First-principles data

Task: estimate the DFT-r2SCAN result for orthorhombic LiBeN in Cmce.
Answer: E_form -0.92 eV/atom

Task: estimate the r²SCANh result for Li5TaMo5Se8 in P1.
Answer: volume 18.4 Å³/atom

Q: What does G0W0 from r²SCAN give for γ-Ge3N4 (start: r²SCAN)?
A: The lowest direct QP gap from one-shot GW starting from r2SCAN is 3.72 eV and the difference between the direct and fundamental band gaps (G0W0 from r2SCAN) is 0.07 eV.

Task: estimate the TASK result for trigonal LiCuAl2O4 in P-3m1.
Answer: TASK-calculated energy separation between the lowest direct gap and the fundamental gap 0.18 eV

Q: What does r²SCAN+U, Reuss's bound at 300 K give for Ti2VO5 in C2/c?
A: The bulk modulus at 300 K (Reuss average, r2SCAN+U) is 181.0 GPa.

Task: estimate the r²SCAN+U result for triclinic Bi2Mg8O11 in P-1.
Answer: bulk modulus K 100 GPa

Task: estimate the r²SCAN+rVV10 result for NiPtP4 in P21/c.
Answer: volume 14.5 Å³/atom

Task: estimate the DFT-r2SCAN result for a tetragonal Ni2Pd4Pt3(105) slab in I4mm.
Answer: surface energy per unit area 1.87 J/m^2